Calculations on a Ga atom (neighbours O at 1.85, 1.86, 1.89 and 2.10 Å; nearest metal Ga at 2.86 Å; 1.85 Å from the defect) with the most spin in its sphere at an O vacancy (charge +1; the missing O was bonded to 1 In, 1 Ga and 2 Zn; nearest metals Ga at 1.8 Å, Zn at 2.0 Å, In at 2.3 Å, Zn at 2.6 Å and Ga at 3.5 Å) in InGaZnO₄ (amorphous, low density, 5.53 g/cm³) with LAK on r²SCAN geometries (remark: a learned potential made the glass; this form is never the stable one in HSE06) yield a net s spin on the atom (in its PAW sphere) of 0.042 electrons, a net p spin on the atom (in its PAW sphere) of 0.040 electrons and a net d spin on the atom (in its PAW sphere) of 0.009 electrons.